Computed values

reaction Co(tmeda)Cl2(g) + H2O2(g) → Co(s) + tmeda(g) + O2(g) + 2 HCl(g), tmeda: tetramethylethylenediamine; r2SCAN+rVV10//rev-vdW-DF2 (remark: this method missed its lab check, putting depositions too far uphill); ZPE-uncorrected reaction energy (electronic energies only) 2.82 eV; free energy change of the reaction at 200 °C, 1 bar of each gas 1.24 eV; free energy change of the reaction at 300 °C, 1 bar of each gas 0.97 eV; free energy change of the reaction at 400 °C, 1 bar of each gas 0.71 eV
reaction MoCp(CO)2(NO)(g) + 4 H2(g) → Mo(s) + HCN(g) + 3 CO(g) + 3 CH4(g); rev-vdW-DF2 (remark: this method missed its lab check, putting depositions too far uphill); ZPE-uncorrected reaction energy (electronic energies only) -0.31 eV; free energy change of the reaction at 200 °C, 1 bar of each gas -1.76 eV; free energy change of the reaction at 300 °C, 1 bar of each gas -2.14 eV; free energy change of the reaction at 400 °C, 1 bar of each gas -2.49 eV